Calculated properties

compound & case & functional & remark & molecular adsorption energy (negative if bound) [eV] \\
\hline
amorphous HfO$_2$ with 6.7 OH/nm² & tetrakis(ethylmethylamido)hafnium adsorbed on a full inhibitor layer of ethanol (bound by EtOH + OH* → C2H5O* + H2O; 5.9 per nm²), less one molecule per cell,, supercell area of 1.19 nm² & r²SCAN+rVV10 & not checked against measurements; crowded by its periodic images; one patch of a glass that a learned potential made & -0.98 \\
bare tungsten(110) & W(CO)6 adsorbed on a full inhibitor layer of butanethiol (bound by BuSH → C4H9S* + ½ H2; 6.1 per nm²), less one molecule per cell,, supercell area of 1.48 nm² & optB88-vdW//r²SCAN+rVV10 & not checked against measurements; the reference layer relaxed to a lower form & -0.73 \\
methyl-terminated amorphous SiO$_2$ with residual OH (2.8 Si-CH$_3$ and 1.4 OH per nm²), a model of SiOCH & bis(1-dimethylamino-2-propoxo)nickel adsorbed on a full inhibitor layer of (dimethylamino)trimethylsilane (bound by SiMe3(NMe2) + H* → SiC3H9* + C2H7N; 0.7 per nm²), supercell area of 1.45 nm² & rev-vdW-DF2//r²SCAN+rVV10 & not checked against measurements; one patch of a glass that a learned potential made; the slab may have a lower form & -0.79 \\
pristine TiN(100) & MoO2Cl2 adsorbed on a full inhibitor layer of octylphosphonic acid (bound by OctPO3H2 → PC8H18O3* + ½ H2; 5.0 per nm²), less one molecule per cell,, supercell area of 1.78 nm² & r²SCAN+rVV10 & not checked against measurements; its electronic state is in doubt & -0.84 \\
bare copper(110) & MoCl5 adsorbed on a full inhibitor layer of (dimethylamino)trimethylsilane (bound by SiMe3(NMe2) → SiC5H14N* + ½ H2; 1.9 per nm²), less one molecule per cell,, supercell area of 1.08 nm² & optB88-vdW//r²SCAN+rVV10 & not checked against measurements; the inhibitors move aside, over an unknown barrier & -4.10 \\
amorphous Al2O3 with 7.2 OH per nm², carrying the product of O-H* + RuCpEt(CO)2 → O-RuEt(CO)2* + CpH & H2 adsorbed, 1.11 nm² cell & optB88-vdW//r²SCAN+rVV10 & not checked against measurements; one patch of a glass that a learned potential made; the precursor's own reaction is doubtful; the slab has a lower form & -0.08 \\
Ru(0001) surface covered by a quarter monolayer of oxygen on hcp sites in a (2×2) pattern & HfCl4 adsorbed on a full inhibitor layer of butanethiol (bound by BuSH → C4H9S* + ½ H2; 5.7 per nm²), less one molecule per cell,, supercell area of 1.76 nm² & r²SCAN+rVV10 & not checked against measurements; the reference layer relaxed to a lower form & -0.36 \\
amorphous Si3N4 with 4.3 NH2 and 4.3 NH per nm² & tricarbonyl(trimethylenemethane)ruthenium adsorbed on a full inhibitor layer of pivalic acid (bound by tBuCOOH + NH2* → C5H9O2* + NH3; 3.4 per nm²), 1.16 nm² cell & optB88-vdW//r²SCAN+rVV10 & not checked against measurements; one patch of a glass that a learned potential made; the slab has a lower form & -0.58 \\
bare molybdenum(110) & tris(tert-butoxy)(hydroxy)silane adsorbed on a full inhibitor layer of (dimethylamino)trimethylsilane (bound by SiMe3(NMe2) → SiC5H14N* + ½ H2; 2.0 per nm²), less one molecule per cell,, supercell area of 1.54 nm² & optB88-vdW//r²SCAN+rVV10 & not checked against measurements & -1.44 \\